Computed values

CaCdCo4O8 in F-43m, -2% biaxial strain in the (001) plane by PBE → E_strain 3.340 meV atom⁻¹, average in-plane normal stress (+ tensile, − compressive) -2.209 GPa
Ni2GeSi in Pmm2, +2% biaxial strain in the (001) plane, other dimensions held by PET-OMat-S (machine-learned potential) → E_strain 9.115 meV atom⁻¹, average in-plane normal stress (+ tensile, − compressive) 5.538 GPa
Y2CrMnO6 in P-6m2, +2.4% biaxial strain in the (10-10) plane, other dimensions held by MACE-MPA-0 (machine-learned potential) → E_strain 14.95 meV atom⁻¹, average in-plane normal stress (+ tensile, − compressive) 7.274 GPa
ordered Ba0.5Sr0.5Au5 in P6/mmm, uniaxially strained by +1.6% along [0001], zero transverse strain by WC (remark: doubtful: it includes the strain energy of another functional's geometry) → E_strain 0.933 meV atom⁻¹
BrClLi6O2 in P4/mmm, under biaxial strain of +2% in the (001) plane by PBEsol → E_strain 2.970 meV atom⁻¹, average in-plane normal stress (+ tensile, − compressive) 1.966 GPa
CSi3 in R3m, -1.2% biaxial strain in the (0001) plane by PBE (remark: doubtful) → E_strain 1.548 meV atom⁻¹
Cd2MgO3 in P-3m1, under biaxial strain of +2% in the (0001) plane by MACE-MPA-0 (machine-learned potential) → E_strain 6.517 meV atom⁻¹, average in-plane normal stress (+ tensile, − compressive) 4.180 GPa
MnP-type PW in Pnma, under biaxial strain of +2.25% in the (001) plane by PET-OMAD-S (machine-learned potential) → E_strain 12.09 meV atom⁻¹, average in-plane normal stress (+ tensile, − compressive) 5.634 GPa
GeLiO5Ta in C2/c, uniaxial strain ∥ [010]: +1.2% by PBEsol → E_strain 0.690 meV atom⁻¹, uniaxial stress (tension positive) 1.773 GPa
AgCuAl6 in P4/mmm, +1.6% biaxial strain in the (001) plane, other dimensions held by EAM (force field) → E_strain 5.436 meV atom⁻¹, average in-plane normal stress (+ tensile, − compressive) 3.209 GPa
InAl3O6 in R3, -1.2% biaxial strain in the (0001) plane by PBEsol → E_strain 4.623 meV atom⁻¹, average in-plane normal stress (+ tensile, − compressive) -6.241 GPa
GeO2 in Cc, under biaxial strain of -1.5% in the (001) plane by PBE → E_strain 1.873 meV atom⁻¹, average in-plane normal stress (+ tensile, − compressive) -0.950 GPa
S2Ta, freestanding sheet, in-plane ε_xx = ε_yy = -2.4% by PET-OMAD-S (machine-learned potential) → E_strain 16.06 meV atom⁻¹, mean in-plane stress (σ_xx + σ_yy)/2 (negative in compression) -3.530 N/m
SnSi2O6 in C2, +1% uniaxial strain along [100] by rigid-ion Morse (force field) → E_strain 0.196 meV atom⁻¹, uniaxial stress (tension positive) 0.481 GPa
ordered Mo0.5W0.5O3 in P4/mmm, under biaxial strain of +1.5% in the (001) plane by PBEsol → E_strain 12.22 meV atom⁻¹, average in-plane normal stress (+ tensile, − compressive) 9.052 GPa
GeSb4Se8Sn in Cm, uniaxial strain ∥ [100]: +1% by PBE → E_strain 0.229 meV atom⁻¹, uniaxial stress (tension positive) 0.264 GPa
KO2Sc in R-3m, uniaxial strain ∥ [1-100]: -1.5% by PBEsol → E_strain 2.114 meV atom⁻¹, uniaxial stress (tension positive) -3.136 GPa
Mo4Nb2NiW in P4/mmm, under biaxial strain of +0.5% in the (001) plane by PET-MAD-S 1.6 (machine-learned potential) → E_strain 0.716 meV atom⁻¹, average in-plane normal stress (+ tensile, − compressive) 1.450 GPa
Ca2OsH6 in Fm-3m, -1% biaxial strain in the (110) plane by MACE-MPA-0 (machine-learned potential) → E_strain 0.849 meV atom⁻¹, average in-plane normal stress (+ tensile, − compressive) -1.287 GPa
HfTi8 in Amm2, under biaxial strain of +1% in the (001) plane by PET-MAD-S 1.6 (machine-learned potential) → E_strain 2.317 meV atom⁻¹, average in-plane normal stress (+ tensile, − compressive) 2.069 GPa
Al6As5GaSb2 in R3m, under biaxial strain of -0.8% in the (0001) plane by PBEsol → E_strain 1.422 meV atom⁻¹, average in-plane normal stress (+ tensile, − compressive) -1.142 GPa
GaIn3Se3Te in P3m1, uniaxial strain ∥ [11-20]: -1% by PBE+D3(BJ) → E_strain 0.606 meV atom⁻¹, uniaxial stress (tension positive) -0.592 GPa
CdHg2Te3 in Imm2, -1.2% biaxial strain in the (001) plane by LDA → E_strain 1.266 meV atom⁻¹, average in-plane normal stress (+ tensile, − compressive) -0.510 GPa
CoCu3Ni2 in Pmmm, uniaxially strained by -3% along [010], zero transverse strain by MACE-MPA-0 (machine-learned potential) → E_strain 7.876 meV atom⁻¹, uniaxial stress (tension positive) -7.586 GPa